DFT results

| Crystal | Case | Method | Remark | Energy relative to adsorbed N [eV] |
|---|---|---|---|---|
| N absorbed interstitially beneath the Si-terminated RhSi(011) surface (MnP-type structure) | axes b < a < c, the most weakly bound atom of an adsorbed layer of 5.1 N atoms/nm² (4 per cell), with the others left on the surface, most stable site up to 2.15 Å deep | rev-vdW-DF2 | this method missed its lab check on pure metals; reference state: metastable, as a structure with another adatom moved lies lower | 0.48 |
| N at a subsurface interstitial site of Si-terminated tetragonal WSi2(112) | the most weakly bound atom of an adsorbed layer of 9.7 N atoms/nm² (8 per cell), with the others left on the surface, most stable site 2.15 to 4.3 Å deep | rev-vdW-DF2 | this method missed its lab check on pure metals; the layer reconstructs the surface, and other reconstructions may be lower; reference state: metastable, as a structure with one of the layer's atoms under the surface lies lower | 2.45 |
| subsurface interstitial N under the stepped Ru(10-15) surface | the most weakly bound atom of an adsorbed layer of 4.9 N atoms/nm² (5 per cell), with the others left on the surface, most stable site 2.15 to 4.3 Å deep | rev-vdW-DF2 | this method missed its lab check on pure metals | 2.56 |